First-principles data

## a shorted capacitor of polar (Pca21) Hf0.5Zr0.5O2 (001) between Ir(110) electrodes, 8 cation planes thick, ordered alloy, fcc Ir strained to fit the film, abrupt single-domain model, polarization counted from cubic fluorite, at the interface that the polarization points toward
r2SCAN+rVV10 results
remark: not checked against measurements
areal density of contacts from the film's Hf to the electrode's Ir: 11.4 per nm²
shortest length of contacts from the film's Hf to the electrode's Ir: 2.65 Å
mean length of contacts from the film's Hf to the electrode's Ir: 3.07 Å

## a-InGaZnO4 at a low density of 5.24 g/cm³, Ga atom (neighbours O at 1.82, 1.84, 1.87 and 1.89 Å; nearest metal Ga at 3.14 Å; 4.43 Å from the defect) at an O vacancy (charge +1; the missing O was bonded to 1 In, 1 Ga and 1 Zn; nearest metals Ga at 1.6 Å, Zn at 2.4 Å, In at 3.3 Å, Zn at 3.3 Å and Zn at 3.4 Å)
r²SCAN results
remark: not checked against measurements; a learned potential made the glass; this method's Ga and In couplings were 30 to 70% too small in two measured radicals; the isotropic part lacks core polarization; this form is never the stable one in HSE06
isotropic ⁶⁹Ga hyperfine coupling: 86.5 MHz
principal ⁶⁹Ga hyperfine value (smallest in size): 83.2 MHz
principal ⁶⁹Ga hyperfine value (middle in size): 83.8 MHz
principal ⁶⁹Ga hyperfine value (largest in size): 92.5 MHz

## amorphous In-Ga-Zn-O (In:Ga:Zn = 1:3:6), O atom (bonded to 1 In and 3 Zn; 3.52 Å from the defect) at an O vacancy (charge +2; the missing O was bonded to 1 In and 2 Zn; nearest metals In at 2.3 Å, Zn at 2.6 Å, Zn at 2.9 Å, Zn at 2.9 Å and Zn at 3.1 Å)
r²SCAN results
remark: not checked against measurements; a learned potential made the glass; without the cell's charged background, about 0.2 eV higher per unit of positive charge; with the core hole its sign may differ
initial-state O 1s binding-energy shift (relative to its element's mean in the defect-free film): 0.19 eV
initial-state O 1s binding-energy shift (relative to the same atom without the defect): -0.01 eV

## MFM capacitor at V = 0 (film: Pca21 ZrO2 (111), both electrodes: WN (0001) with W termination), 6 cation planes thick, NiAs-type WN strained to fit the film, abrupt single-domain model, polarization counted from cubic fluorite
RPBE on r2SCAN+rVV10 geometries results
remark: not checked against measurements
out-of-plane electric field in the film (negative if it opposes the polarization): 3.7 MV/cm

## bare AlN(10-10), etch step *NH + HF(g) → F (on 1 Al) + *NH-H (HF splitting its H-F bond; once the site has reacted with 1 HF), 0.93 nm² cell
RPBE//r2SCAN+rVV10 results
remark: not checked against measurements
adsorption energy before reaction (negative if bound): -0.93 eV
reaction energy (from the separated reactants to the product): -2.14 eV

## amorphous In-Ga-Zn oxide (In:Ga:Zn = 4:2:3), Ga atom (bonded to 4 O; 3.48 Å from the defect) at an O vacancy holding two H (charge 0; as two H on metals; the missing O was bonded to 3 In; nearest metals In at 2.0 Å, In at 2.2 Å, In at 2.3 Å, Ga at 3.0 Å and Zn at 3.1 Å)
r²SCAN results
remark: such values missed their lab check; a learned potential made the glass
quadrupole coupling C_Q of ⁷¹Ga: 19.8 MHz
field-gradient asymmetry η: 0.77

## Si(100)-(2×1), with one H on each dimer atom versus amorphous SiO2 with 4.1 OH per nm², initial uptake of dimethylbis(methylcyclopentadienyl)hafnium with no inhibitor, precursor at 10 Pa
transition-state theory on optB88-vdW//r2SCAN+rVV10 (no better than guessing on published processes) results
remark: r2SCAN+rVV10 missed its lab check on sticking probabilities; first steps on ideal surfaces, not a film's selectivity; one patch of a glass that a learned potential made; the slab has a lower form; this approach missed its lab check on selectivity
log10 of the uptake rate on H-terminated Si over that on SiO2 (150 °C): -10.1
log10 of the uptake rate on H-terminated Si over that on SiO2 (250 °C): -9.3
log10 of the uptake rate on H-terminated Si over that on SiO2 (350 °C): -8.3

## amorphous In2O3, hydroxyl's H at an O vacancy holding two H (charge +2)
LAK on r2SCAN geometries results
remark: such values missed their lab check, which had only other elements; a learned potential made the glass
size of the quadrupole coupling C_Q of ²H (mean over 4 sites): 0.273 MHz
size of the quadrupole coupling C_Q of ²H (lowest of 4 sites): 0.257 MHz
size of the quadrupole coupling C_Q of ²H (highest of 4 sites): 0.289 MHz
scatter (1σ) of the size of the quadrupole coupling C_Q of ²H (over 4 sites): 0.015 MHz